Relaxed structures from a DFT study of the recoil ejection of Pd from the surface of bare Pd(100)

They can include metastable forms, forms that only their symmetry keeps from distorting, and reference structures, such as a clean host or a free molecule. Many lattices were held, and may come from another functional. Learned potentials proposed many of the starting structures, and made any amorphous part.

A slab (80 Pd atoms, net moment 27.3 μB), relaxed in r2SCAN with the first 32 atoms held:
80
Lattice="11.0037 0 0 0 11.0037 0 0 0 21.8" pbc="T T F"
Pd 1.375 1.375 2
Pd 4.126 1.375 2
Pd 6.877 1.375 2
Pd 9.628 1.375 2
Pd 1.375 4.126 2
Pd 4.126 4.126 2
Pd 6.877 4.126 2
Pd 9.628 4.126 2
Pd 1.375 6.877 2
Pd 4.126 6.877 2
Pd 6.877 6.877 2
Pd 9.628 6.877 2
Pd 1.375 9.628 2
Pd 4.126 9.628 2
Pd 6.877 9.628 2
Pd 9.628 9.628 2
Pd 0 0 3.945
Pd 2.751 0 3.945
Pd 5.502 0 3.945
Pd 8.253 0 3.945
Pd 0 2.751 3.945
Pd 2.751 2.751 3.945
Pd 5.502 2.751 3.945
Pd 8.253 2.751 3.945
Pd 0 5.502 3.945
Pd 2.751 5.502 3.945
Pd 5.502 5.502 3.945
Pd 8.253 5.502 3.945
Pd 0 8.253 3.945
Pd 2.751 8.253 3.945
Pd 5.502 8.253 3.945
Pd 8.253 8.253 3.945
Pd 1.375 1.375 5.912
Pd 4.127 1.375 5.912
Pd 6.877 1.375 5.912
Pd 9.629 1.375 5.912
Pd 1.375 4.127 5.912
Pd 4.127 4.127 5.912
Pd 6.877 4.127 5.912
Pd 9.629 4.127 5.912
Pd 1.375 6.877 5.912
Pd 4.127 6.877 5.912
Pd 6.877 6.877 5.912
Pd 9.629 6.877 5.912
Pd 1.375 9.629 5.912
Pd 4.127 9.629 5.912
Pd 6.877 9.629 5.912
Pd 9.629 9.629 5.912
Pd 0 0 7.881
Pd 2.751 0 7.881
Pd 5.502 0 7.881
Pd 8.253 0 7.881
Pd 0 2.751 7.88
Pd 2.751 2.751 7.876
Pd 5.502 2.751 7.881
Pd 8.253 2.751 7.876
Pd 0 5.502 7.88
Pd 2.751 5.502 7.88
Pd 5.502 5.502 7.881
Pd 8.253 5.502 7.88
Pd 0 8.253 7.881
Pd 2.751 8.253 7.876
Pd 5.502 8.253 7.881
Pd 8.253 8.253 7.876
Pd 1.376 1.376 9.831
Pd 4.125 1.376 9.831
Pd 6.878 1.376 9.831
Pd 9.627 1.376 9.831
Pd 1.376 4.125 9.831
Pd 4.125 4.125 9.831
Pd 6.878 4.125 9.831
Pd 9.627 4.125 9.83
Pd 1.376 6.878 9.831
Pd 4.125 6.878 9.831
Pd 6.878 6.878 9.831
Pd 9.627 6.878 9.831
Pd 1.376 9.627 9.831
Pd 4.125 9.627 9.831
Pd 6.878 9.627 9.831
Pd 9.627 9.627 9.831
